[r2SCAN+rVV10] fluorinated α-Al₂O₃(0001) with 10.2 F/nm², ligand transfer F* + Al(C2H5)3 → C2H5* + AlF(C2H5)2, which hands C2H5 to a top Al atom (originally bonded to 2 O and 2 F), 1.37 nm² slab cell (remark: not checked against measurements; the starting site has a lower form): energy of the most strongly bound state found (relative to the separated reactants) = -2.63 eV, reaction energy (from the most strongly bound state found to the separated products) = 2.13 eV
[rev-vdW-DF2//r2SCAN+rVV10] α-AlF₃(112̄0), ligand transfer F* + TiCl4 → Cl* + TiFCl3, which hands Cl to a top Al atom (originally bonded to 5 F), 1.39 nm² slab cell (remark: not checked against measurements): energy of the most strongly bound state found (relative to the separated reactants) = -1.35 eV, reaction energy (from the most strongly bound state found to the separated products) = 1.43 eV
[rev-vdW-DF2//r2SCAN+rVV10] ZnF2(110), ligand transfer F* + SiCl3(CH3) → Cl* + SiFCl2(CH3), which hands Cl to a top Zn atom (originally bonded to 5 F), 1.65 nm² cell (remark: not checked against measurements): energy of the most strongly bound state found (relative to the separated reactants) = -1.55 eV, reaction energy (from the most strongly bound state found to the separated products) = 0.79 eV
[RPBE//r2SCAN+rVV10] LaF3(0001), ligand transfer F* + SiHCl3 → Cl* + SiHFCl2, which hands Cl to a top La atom (originally bonded to 9 F), 1.33 nm² cell (remark: not checked against measurements): energy of the most strongly bound state found (relative to the separated reactants) = -0.19 eV
[RPBE//r2SCAN+rVV10] fluorinated monoclinic HfO2(-111), with 18.3 F per nm², ligand transfer F* + Sn(acac)2 → acac* + SnF(acac), which hands acac to a top Hf atom (originally bonded to 5 F and 3 O), 1.31 nm² cell (remark: not checked against measurements; the starting site has a lower form; the surface is metastable, as it has a lower form): energy of the most strongly bound state found (relative to the separated reactants) = 0.39 eV, reaction energy (from the most strongly bound state found to the separated products) = -0.17 eV
[ωB97M-V//r2SCAN+rVV10] surface-fluorinated wurtzite ZnO(101̄0), θ(F) = 11.9 nm⁻², ligand transfer F* + SiCl2(CH3)2 → Cl* + SiFCl(CH3)2, which hands Cl to a top Zn atom (originally bonded to 4 F and 1 O), 1.34 nm² slab cell (remark: not checked against measurements; the surface is metastable, as it has a lower form): energy of the most strongly bound state found (relative to the separated reactants) = -1.68 eV, reaction energy (from the most strongly bound state found to the separated products) = 0.69 eV
[ωB97M-V//r2SCAN+rVV10] ScF₃(100) at its fivefold site, ligand transfer F* + GaCl3 → Cl* + GaFCl2, which hands Cl to a top Sc atom (originally bonded to 5 F), 1.62 nm² slab cell (remark: not checked against measurements): energy of the most strongly bound state found (relative to the separated reactants) = -2.63 eV, reaction energy (from the most strongly bound state found to the separated products) = 2.98 eV